{"compound": "trigonal Al₂As₃In₄Sb₃", "space_group": "P3m1, No. 156", "system": "neutral Al vacancy (V_{Al}) (next to 1 As and 3 Sb), cell size N_atoms = 36", "method": "GGA-PBEsol", "mean outward relaxation of the nearest neighbours around the defect [Å]": -0.345, "largest host-atom relaxation distance [Å]": 0.476}
{"compound": "trigonal ordered W₀.₅Mo₀.₅S₂", "space_group": "P3̄m1, No. 164", "system": "neutral W vacancy (V_{W}), cell size N_atoms = 48", "method": "PBE+D3(BJ)", "mean outward relaxation of the nearest neighbours around the defect [Å]": -0.002, "largest host-atom relaxation distance [Å]": 0.077}
{"compound": "ScTiCo4", "space_group": "F-43m", "system": "neutral Co vacancy, 24-atom cell", "method": "GGA-PBE", "remark": "doubtful", "mean outward relaxation of the nearest neighbours around the defect [Å]": -0.031, "largest host-atom relaxation distance [Å]": 0.085}
{"compound": "rhombohedral CoNiSi₄", "space_group": "R3̄m, No. 166", "system": "neutral antisite Ni on the Si sublattice (Ni_{Si}) (4-fold site), cell size N_atoms = 24", "method": "GGA-PBEsol", "mean outward relaxation of the nearest neighbours around the defect [Å]": 0.066, "largest host-atom relaxation distance [Å]": 0.072}
{"compound": "CaCuO2", "space_group": "P4/mmm", "system": "neutral Cu-on-Ca antisite, 32-atom cell", "method": "DFT-LDA", "mean outward relaxation of the nearest neighbours around the defect [Å]": -0.007, "largest host-atom relaxation distance [Å]": 0.147}
{"compound": "trigonal CdTe", "space_group": "P3m1, No. 156", "system": "neutral Te vacancy (V_{Te}), cell size N_atoms = 36", "method": "GGA-PBEsol", "mean outward relaxation of the nearest neighbours around the defect [Å]": -0.373, "largest host-atom relaxation distance [Å]": 0.946}
{"compound": "trigonal ordered Hf₀.₂Ti₀.₈Se₂", "space_group": "P3̄m1, No. 164", "system": "neutral Ti vacancy (V_{Ti}) (site 2 of 2), cell size N_atoms = 45", "method": "PBE+D3(BJ)", "mean outward relaxation of the nearest neighbours around the defect [Å]": -0.112, "largest host-atom relaxation distance [Å]": 0.133}
{"compound": "trigonal ordered In₀.₅Al₀.₅N", "space_group": "P3m1, No. 156", "system": "neutral N vacancy (V_{N}) (next to 1 Al and 3 In), 36-atom supercell, +1.6% in-plane biaxial strain, (0001)-oriented in the ordered crystal's frame", "method": "GGA-PBEsol", "mean outward relaxation of the nearest neighbours around the defect [Å]": -0.063, "largest host-atom relaxation distance [Å]": 0.235}
{"compound": "Si7C", "space_group": "P-43m", "system": "neutral C vacancy, 32-atom cell", "method": "GGA-PBE", "mean outward relaxation of the nearest neighbours around the defect [Å]": 0.069, "largest host-atom relaxation distance [Å]": 0.069}
{"compound": "rhombohedral GeSb₂Te₄", "space_group": "R3m, No. 160", "system": "neutral Te vacancy (V_{Te}) (next to 3 Ge), cell size N_atoms = 28", "method": "r²SCAN+rVV10", "mean outward relaxation of the nearest neighbours around the defect [Å]": 0.141, "largest host-atom relaxation distance [Å]": 0.317}
{"compound": "tetragonal BFe₂", "space_group": "I4/mcm, No. 140", "system": "neutral antisite Fe on the B sublattice (Fe_{B}), cell size N_atoms = 24", "method": "GGA-PBEsol", "mean outward relaxation of the nearest neighbours around the defect [Å]": 0.067, "largest host-atom relaxation distance [Å]": 0.085}
{"compound": "cubic Ta₇W", "space_group": "Im3̄m, No. 229", "system": "neutral antisite Ta on the W sublattice (Ta_{W}), cell size N_atoms = 32", "method": "GGA-PBE", "mean outward relaxation of the nearest neighbours around the defect [Å]": 0.044, "largest host-atom relaxation distance [Å]": 0.044}
{"compound": "rhombohedral BiIn₃O₆", "space_group": "R3, No. 146", "system": "neutral In vacancy (V_{In}) (site 3 of 3), cell size N_atoms = 30", "method": "GGA-PBEsol", "mean outward relaxation of the nearest neighbours around the defect [Å]": 0.252, "largest host-atom relaxation distance [Å]": 0.382}
{"compound": "rhombohedral ordered Mg₀.₂Zn₀.₈O", "space_group": "R3m, No. 160", "system": "neutral Zn vacancy (V_{Zn}) (site 1 of 4), cell size N_atoms = 30", "method": "GGA-PBE", "mean outward relaxation of the nearest neighbours around the defect [Å]": 0.241, "largest host-atom relaxation distance [Å]": 0.261}
{"compound": "orthorhombic Ba₂O₆SnTi", "space_group": "Amm2, No. 38", "system": "neutral O vacancy (V_{O}) (next to 1 Sn and 1 Ti), cell size N_atoms = 30", "method": "GGA-PBEsol", "mean outward relaxation of the nearest neighbours around the defect [Å]": -0.095, "largest host-atom relaxation distance [Å]": 0.383}
{"compound": "δ3-MoN", "system": "neutral Mo vacancy (V_{Mo}) (site 2 of 2), cell size N_atoms = 32", "method": "DFT-LDA", "mean outward relaxation of the nearest neighbours around the defect [Å]": 0.002, "largest host-atom relaxation distance [Å]": 0.125}